Calculated properties

formula; space group; case; theory; remark; result
tetragonal Ru2Al3; I4/mmm; B hopping between interstitial positions, along the fastest axis, parallel to the (001) plane, B2H6 and H2 partial pressures of 1 bar each, dilute-solution approximation, compound formation neglected; PBEsol + harmonic transition-state theory on rescaled r2SCAN geometries and vibrations; "not checked against measurements; beyond the dilute limit, so only a formal value"; "log10 permeability in atoms/(m·s) at 400 °C 7.9; log10 permeability in atoms/(m·s) at 800 °C 15.3"
cubic Pt (platinum); Fm-3m; Br hopping between interstitial positions, Br2 atmosphere at 1 bar, treated as a dilute solid solution with no compound precipitation; RPBE + harmonic transition-state theory on rescaled r2SCAN geometries and vibrations; "not checked against measurements; run without spin, though r2SCAN would give the crystal moments; the small cell strains the interstitial, raising its energy; the small cell strains the saddle, raising its energy"; "log10 permeability in atoms/(m·s) at 100 °C -77.7; log10 permeability in atoms/(m·s) at 400 °C -35.3; log10 permeability in atoms/(m·s) at 800 °C -15.6"
hexagonal Ti2AlC; P63/mmc; Ar hopping between interstitial positions, on the way Ar takes a site of Al and pushes that atom out, in the fastest direction, within the (001) plane, under 1 bar of Ar, as if the solution stayed dilute and no compound formed; RPBE + harmonic transition-state theory on rescaled r2SCAN geometries and vibrations; "not checked against measurements; one hop wasn't confirmed by a DFT saddle, so a barrier may be higher; a lower path may have been missed"; "log10 permeability in atoms/(m·s) at 100 °C -74.0; log10 permeability in atoms/(m·s) at 400 °C -34.2; log10 permeability in atoms/(m·s) at 800 °C -15.6"
orthorhombic RhSi (rhodium silicide); Pnma; S hopping between interstitial positions, via kick-out of Si by S, along the fastest direction [010], p(H2S) = p(H2) = 1 bar, assuming a dilute solution and no compound formation; r2SCAN+rVV10 + harmonic transition-state theory on rescaled r2SCAN geometries and vibrations; not checked against measurements; "log10 permeability in atoms/(m·s) at 100 °C -49.0; log10 permeability in atoms/(m·s) at 400 °C -18.4; log10 permeability in atoms/(m·s) at 800 °C -4.0"
hexagonal TaSi2 (tantalum disilicide); P6222; C hopping between interstitial positions, along [001], the fastest diffusion direction, p(CH4) = p(H2) = 1 bar, assuming a dilute solution and no compound formation; PBEsol + harmonic transition-state theory on rescaled r2SCAN geometries and vibrations; not checked against measurements; "log10 permeability in atoms/(m·s) at 100 °C -39.0; log10 permeability in atoms/(m·s) at 400 °C -9.4; log10 permeability in atoms/(m·s) at 800 °C 4.6"